BaAl4 [Immm], neutral Al vacancy (4-fold site), under -3% of biaxial strain in the (100) plane, 25-atom cell
functional: PBE
density of states within about 0.4 eV of the Fermi level: 0.330 states/eV per atom

Nb4VSe8 [P6_3/mmc, No. 194]
functional: PBEsol
density of states within about 0.4 eV of the Fermi level: 0.408 states/eV per atom
spin polarisation near the Fermi level: 29.96 %
largest spin moment on one atom: 1.540 μB

Hf2TiVN4 [P2/m]
functional: PBE
density of states within about 0.4 eV of the Fermi level: 0.368 states/eV per atom
largest spin moment on one atom: 1.175 μB

TiNbAlC [P-6m2, No. 187]
functional: PBEsol
density of states within about 0.4 eV of the Fermi level: 0.354 states/eV per atom

HfZrAs3Se [Cmm2], Si substituting for As (5-fold site), under +3% of biaxial strain in the (110) plane (on the ordered crystal's own axes), 1 in 12
functional: PBE
density of states within about 0.4 eV of the Fermi level: 0.247 states/eV per atom

LaLuRh6B4 [P6/mmm, No. 191], neutral vacant B site (site 2 of 2), supercell size: 36 atoms
functional: PBE
density of states within about 0.4 eV of the Fermi level: 0.402 states/eV per atom

Fe2Co3Ni3 [P-4m2, No. 115], Pt on the Co site (next to 2 Co, 4 Fe and 6 Ni), 1/12 substitution
functional: PBEsol
density of states within about 0.4 eV of the Fermi level: 0.874 states/eV per atom
net spin moment of the cell: 46.37 μB
largest spin moment on one atom: 2.714 μB

α-SnO [P4/nmm], In substituting for Sn, 1 in 16
functional: r2SCAN+rVV10
density of states within about 0.4 eV of the Fermi level: 0.084 states/eV per atom